Calculated properties

compound & case & theory & remark & ΔE vs. wurtzite (B4) [meV per formula unit] \\
\hline
layered hexagonal (held flat) ZnO with Ca on 4.17% of the cation sites & stress-free, one quasi-random Zn46Ca2O48 cell & r²SCAN+rVV10 & not checked against measurements & 100.4 \\
B1-phase Al0.75Sc0.25N with In occupying 12.5% of cation sites & stress-free, one quasi-random Al30Sc12In6N48 cell & DFT (PBEsol) & the same calculation in r2SCAN+rVV10 missed its lab check & 164.7 \\
rock salt ZnO & stress-free & RPA@r²SCAN on r²SCAN+rVV10 geometries & the same calculation in r2SCAN+rVV10 missed its lab check & 161.8 \\
Nd-doped layered hexagonal AlN (25% of cation sites, layers held flat) & stress-free, one quasi-random Al36Nd12N48 cell & DFT-LDA & not checked against measurements & 266.5 \\
B3-type AlN with cation-site occupancies of 6.25% Zn and 2.08% Mo & stress-free, one quasi-random Al44Zn3MoN48 cell & DFT (r2SCAN) & not checked against measurements & 29.1 \\
zinc-blende-type Zn0.67Mg0.33O alloyed with Sr at a cation fraction of 8.33% & stress-free, one quasi-random Zn28Mg16Sr4O48 cell & DFT (r2SCAN) & not checked against measurements & 25.9 \\
rock salt AlN with compensating vacancies on 4.17% of the cation sites and compensating vacancies on 4.17% of the N sites & stress-free, Al46N46 cell & r²SCAN+rVV10 & this method missed its lab check & 237.4 \\
zinc-blende-type GaN alloyed with Sc at a cation fraction of 41.7% & stress-free, one quasi-random Ga28Sc20N48 cell & HSE06 on r²SCAN+rVV10 geometries & not checked against measurements & 99.1 \\